DFT results

crystal & system & theory & remark & result \\
\hline
isolated neutral Te–I atom pair & lowest electronic state found, relative to the separate atoms & scalar-relativistic CCSD(T) & not checked against measurements & pair potential V(r) at r = 0.8 Å 798.4 eV; pair potential V(r) at r = 0.9 Å 509.6 eV; pair potential V(r) at r = 1 Å 327.4 eV; pair potential V(r) at r = 1.1 Å 214.7 eV; pair potential V(r) at r = 1.2 Å 144.3 eV; pair potential V(r) at r = 1.3 Å 98.81 eV \\
isolated neutral Rb–Xe atom pair & lowest electronic state found, relative to the separate atoms & scalar-relativistic r2SCAN & not checked against measurements & pair potential V(r) at r = 1.3 Å 95.66 eV; pair potential V(r) at r = 1.4 Å 70.19 eV; pair potential V(r) at r = 1.5 Å 52.18 eV; pair potential V(r) at r = 1.6 Å 38.90 eV; pair potential V(r) at r = 1.8 Å 21.70 eV; pair potential V(r) at r = 2 Å 12.13 eV \\
isolated neutral As–I atom pair & lowest electronic state found, relative to the separate atoms & scalar-relativistic Hartree-Fock & not checked against measurements & pair potential V(r) at r = 1.3 Å 63.36 eV; pair potential V(r) at r = 1.4 Å 43.21 eV; pair potential V(r) at r = 1.5 Å 29.16 eV; pair potential V(r) at r = 1.6 Å 19.31 eV; pair potential V(r) at r = 1.8 Å 7.711 eV; pair potential V(r) at r = 2 Å 2.303 eV \\
isolated neutral Fe–Hg atom pair & lowest electronic state found, relative to the separate atoms & scalar-relativistic ωB97M-V & not checked against measurements & pair potential V(r) at r = 0.8 Å 447.9 eV; pair potential V(r) at r = 0.9 Å 273.2 eV; pair potential V(r) at r = 1 Å 173.5 eV; pair potential V(r) at r = 1.1 Å 112.8 eV; pair potential V(r) at r = 1.2 Å 74.67 eV; pair potential V(r) at r = 1.3 Å 50.25 eV \\
isolated neutral I–Au atom pair & lowest electronic state found, relative to the separate atoms & scalar-relativistic Hartree-Fock & not checked against measurements & pair potential V(r) at r = 0.9 Å 558.8 eV; pair potential V(r) at r = 1 Å 356.7 eV; pair potential V(r) at r = 1.1 Å 227.0 eV; pair potential V(r) at r = 1.2 Å 145.1 eV; pair potential V(r) at r = 1.3 Å 93.26 eV; pair potential V(r) at r = 1.4 Å 60.16 eV \\
isolated neutral Si–Bi atom pair & lowest electronic state found, relative to the separate atoms & scalar-relativistic MP2 & not checked against measurements & pair potential V(r) at r = 0.5 Å 1726.5 eV; pair potential V(r) at r = 0.6 Å 984.3 eV; pair potential V(r) at r = 0.7 Å 598.1 eV; pair potential V(r) at r = 0.8 Å 367.9 eV; pair potential V(r) at r = 0.9 Å 228.8 eV \\
an isolated pair of neutral Cd and Ta atoms & lowest electronic state found, relative to the separate atoms & scalar-relativistic LDA & not checked against measurements & pair potential V(r) at r = 0.9 Å 410.6 eV; pair potential V(r) at r = 1 Å 253.8 eV \\
isolated Xe⁰–Xe⁰ atom pair & lowest electronic state found, relative to the separate atoms & scalar-relativistic CCSD(T) & the same calculation in r2SCAN missed its lab check on noble gases' repulsion below 80 eV & pair potential V(r) at r = 3.75 Å 0.064 eV; pair potential V(r) at r = 4 Å 0.010 eV \\
isolated neutral Ru–Re atom pair & lowest electronic state found, relative to the separate atoms & scalar-relativistic ωB97M-V & not checked against measurements; lacks spin-orbit coupling, which matters here & pair potential V(r) at r = 1.8 Å -0.077 eV; pair potential V(r) at r = 2 Å -1.307 eV \\
isolated neutral Ne–Cr atom pair & lowest electronic state found, relative to the separate atoms & scalar-relativistic Hartree-Fock & not checked against measurements & pair potential V(r) at r = 1.5 Å 5.714 eV; pair potential V(r) at r = 1.6 Å 3.994 eV; pair potential V(r) at r = 1.8 Å 1.894 eV; pair potential V(r) at r = 2 Å 0.990 eV; pair potential V(r) at r = 2.2 Å 0.573 eV; pair potential V(r) at r = 2.4 Å 0.357 eV \\
isolated Os⁰–Os⁰ atom pair & lowest electronic state found, relative to the separate atoms & scalar-relativistic MP2 & not checked against measurements; lacks spin-orbit coupling, which matters here; far from CCSD(T), as second order isn't enough & pair potential V(r) at r = 1.5 Å 16.51 eV; pair potential V(r) at r = 1.6 Å 5.974 eV; pair potential V(r) at r = 1.8 Å -4.091 eV; pair potential V(r) at r = 2 Å -7.457 eV \\
isolated neutral Kr–Cd atom pair & lowest electronic state found, relative to the separate atoms & scalar-relativistic MP2 & not checked against measurements & pair potential V(r) at r = 1.6 Å 19.50 eV; pair potential V(r) at r = 1.8 Å 9.784 eV; pair potential V(r) at r = 2 Å 5.111 eV; pair potential V(r) at r = 2.2 Å 2.770 eV; pair potential V(r) at r = 2.4 Å 1.535 eV; pair potential V(r) at r = 2.6 Å 0.852 eV \\
an isolated pair of neutral P and Hf atoms & lowest electronic state found, relative to the separate atoms & scalar-relativistic CCSD(T) & not checked against measurements; lacks spin-orbit coupling, which matters here; less sure, as one determinant describes the pair poorly & pair potential V(r) at r = 1.2 Å 49.17 eV; pair potential V(r) at r = 1.3 Å 31.77 eV \\
isolated neutral Be–K atom pair & lowest electronic state found, relative to the separate atoms & scalar-relativistic ωB97M-V & not checked against measurements & pair potential V(r) at r = 0.07 Å 9811.9 eV; pair potential V(r) at r = 0.1 Å 5829.0 eV; pair potential V(r) at r = 0.125 Å 4114.2 eV; pair potential V(r) at r = 0.15 Å 3060.3 eV; pair potential V(r) at r = 0.2 Å 1872.5 eV; pair potential V(r) at r = 0.25 Å 1229.1 eV \\
isolated neutral Co–Pb atom pair & lowest electronic state found, relative to the separate atoms & scalar-relativistic r2SCAN & not checked against measurements; r2SCAN's free Co atom has a configuration that isn't the lowest in CCSD(T); lacks spin-orbit coupling, which matters here & pair potential V(r) at r = 1 Å 189.3 eV; pair potential V(r) at r = 1.1 Å 121.5 eV; pair potential V(r) at r = 1.2 Å 78.14 eV; pair potential V(r) at r = 1.3 Å 50.04 eV; pair potential V(r) at r = 1.4 Å 31.99 eV; pair potential V(r) at r = 1.5 Å 20.06 eV \\
an isolated pair of neutral Kr and Sb atoms & lowest electronic state found, relative to the separate atoms & scalar-relativistic MP2 & not checked against measurements & pair potential V(r) at r = 1.5 Å 35.70 eV; pair potential V(r) at r = 1.6 Å 25.05 eV; pair potential V(r) at r = 1.8 Å 12.55 eV; pair potential V(r) at r = 2 Å 6.606 eV; pair potential V(r) at r = 2.2 Å 3.810 eV; pair potential V(r) at r = 2.4 Å 2.527 eV \\
an isolated pair of neutral Ne and Se atoms & lowest electronic state found, relative to the separate atoms & scalar-relativistic PBE0 & not checked against measurements & pair potential V(r) at r = 0.45 Å 937.7 eV; pair potential V(r) at r = 0.5 Å 695.4 eV; pair potential V(r) at r = 0.6 Å 407.7 eV; pair potential V(r) at r = 0.7 Å 243.6 eV; pair potential V(r) at r = 0.8 Å 143.8 eV; pair potential V(r) at r = 0.9 Å 85.38 eV \\
an isolated pair of neutral Zn and Sn atoms & lowest electronic state found, relative to the separate atoms & scalar-relativistic ωB97M-V & not checked against measurements & pair potential V(r) at r = 2.2 Å 0.202 eV; pair potential V(r) at r = 2.4 Å -0.352 eV \\
an isolated pair of neutral F and Co atoms & lowest electronic state found, relative to the separate atoms & scalar-relativistic r2SCAN & not checked against measurements; r2SCAN's free Co atom has a configuration that isn't the lowest in CCSD(T) & pair potential V(r) at r = 0.7 Å 138.9 eV; pair potential V(r) at r = 0.8 Å 82.34 eV; pair potential V(r) at r = 0.9 Å 48.52 eV; pair potential V(r) at r = 1 Å 27.10 eV; pair potential V(r) at r = 1.1 Å 13.64 eV; pair potential V(r) at r = 1.2 Å 5.467 eV \\
an isolated pair of neutral O and Ni atoms & lowest electronic state found, relative to the separate atoms & scalar-relativistic LDA & not checked against measurements & pair potential V(r) at r = 0.9 Å 37.03 eV; pair potential V(r) at r = 1 Å 18.64 eV; pair potential V(r) at r = 1.1 Å 7.309 eV; pair potential V(r) at r = 1.2 Å 0.556 eV; pair potential V(r) at r = 1.3 Å -3.247 eV; pair potential V(r) at r = 1.4 Å -5.200 eV \\
isolated neutral Mo–Hf atom pair & lowest electronic state found, relative to the separate atoms & scalar-relativistic Hartree-Fock & not checked against measurements; lacks spin-orbit coupling, which matters here & pair potential V(r) at r = 1.8 Å 5.867 eV; pair potential V(r) at r = 2 Å 3.039 eV; pair potential V(r) at r = 2.2 Å 1.818 eV \\
isolated neutral Cd–Cs atom pair & lowest electronic state found, relative to the separate atoms & scalar-relativistic LDA & not checked against measurements & pair potential V(r) at r = 1.4 Å 56.78 eV; pair potential V(r) at r = 1.5 Å 39.36 eV; pair potential V(r) at r = 1.6 Å 27.61 eV; pair potential V(r) at r = 1.8 Å 14.01 eV; pair potential V(r) at r = 2 Å 7.397 eV; pair potential V(r) at r = 2.2 Å 4.050 eV \\
an isolated pair of neutral In and Lu atoms & lowest electronic state found, relative to the separate atoms & scalar-relativistic LDA & not checked against measurements & pair potential V(r) at r = 0.4 Å 7768.0 eV; pair potential V(r) at r = 0.45 Å 5353.5 eV; pair potential V(r) at r = 0.5 Å 3770.8 eV; pair potential V(r) at r = 0.6 Å 2024.0 eV; pair potential V(r) at r = 0.7 Å 1153.5 eV; pair potential V(r) at r = 0.8 Å 673.6 eV \\
isolated neutral B–Rb atom pair & lowest electronic state found, relative to the separate atoms & scalar-relativistic r2SCAN & not checked against measurements & pair potential V(r) at r = 0.4 Å 810.1 eV; pair potential V(r) at r = 0.45 Å 589.2 eV; pair potential V(r) at r = 0.5 Å 438.9 eV; pair potential V(r) at r = 0.6 Å 260.5 eV; pair potential V(r) at r = 0.7 Å 165.2 eV; pair potential V(r) at r = 0.8 Å 107.4 eV \\
isolated neutral Cd–Tl atom pair & lowest electronic state found, relative to the separate atoms & scalar-relativistic PBE0 & not checked against measurements; lacks spin-orbit coupling, which matters here & pair potential V(r) at r = 1.2 Å 143.1 eV; pair potential V(r) at r = 1.3 Å 93.79 eV; pair potential V(r) at r = 1.4 Å 61.62 eV; pair potential V(r) at r = 1.5 Å 40.75 eV; pair potential V(r) at r = 1.6 Å 26.92 eV; pair potential V(r) at r = 1.8 Å 11.68 eV \\
an isolated pair of neutral Be and Zn atoms & lowest electronic state found, relative to the separate atoms & scalar-relativistic r2SCAN & not checked against measurements & pair potential V(r) at r = 1.4 Å 5.768 eV; pair potential V(r) at r = 1.5 Å 4.015 eV; pair potential V(r) at r = 1.6 Å 2.794 eV; pair potential V(r) at r = 1.8 Å 1.395 eV; pair potential V(r) at r = 2 Å 0.489 eV; pair potential V(r) at r = 2.2 Å 0.069 eV \\
isolated neutral Tl–Bi atom pair & lowest electronic state found, relative to the separate atoms & scalar-relativistic ωB97M-V & not checked against measurements & pair potential V(r) at r = 1 Å 443.4 eV; pair potential V(r) at r = 1.1 Å 283.4 eV \\
isolated neutral Ge–As atom pair & lowest electronic state found, relative to the separate atoms & scalar-relativistic LDA & not checked against measurements & pair potential V(r) at r = 1.2 Å 40.57 eV; pair potential V(r) at r = 1.3 Å 24.52 eV; pair potential V(r) at r = 1.4 Å 13.97 eV; pair potential V(r) at r = 1.5 Å 6.985 eV; pair potential V(r) at r = 1.6 Å 2.407 eV; pair potential V(r) at r = 1.8 Å -2.341 eV \\
an isolated pair of neutral Cl and Mn atoms & lowest electronic state found, relative to the separate atoms & scalar-relativistic LDA & not checked against measurements & pair potential V(r) at r = 0.2 Å 8125.9 eV; pair potential V(r) at r = 0.25 Å 5142.4 eV; pair potential V(r) at r = 0.3 Å 3364.3 eV; pair potential V(r) at r = 0.35 Å 2286.0 eV; pair potential V(r) at r = 0.4 Å 1596.3 eV; pair potential V(r) at r = 0.45 Å 1142.7 eV \\
an isolated pair of neutral B and Co atoms & lowest electronic state found, relative to the separate atoms & scalar-relativistic CCSD(T) & not checked against measurements & pair potential V(r) at r = 0.35 Å 769.7 eV; pair potential V(r) at r = 0.4 Å 549.2 eV; pair potential V(r) at r = 0.45 Å 401.6 eV; pair potential V(r) at r = 0.5 Å 295.6 eV; pair potential V(r) at r = 0.6 Å 159.7 eV; pair potential V(r) at r = 0.7 Å 86.52 eV \\
isolated neutral Ne–P atom pair & lowest electronic state found, relative to the separate atoms & scalar-relativistic LDA & not checked against measurements & pair potential V(r) at r = 0.1 Å 11145.9 eV; pair potential V(r) at r = 0.125 Å 7824.2 eV; pair potential V(r) at r = 0.15 Å 5779.1 eV; pair potential V(r) at r = 0.2 Å 3435.8 eV; pair potential V(r) at r = 0.25 Å 2170.8 eV; pair potential V(r) at r = 0.3 Å 1435.4 eV \\
isolated neutral Mn–Ga atom pair & lowest electronic state found, relative to the separate atoms & scalar-relativistic CCSD(T) & not checked against measurements & pair potential V(r) at r = 2.2 Å 0.317 eV \\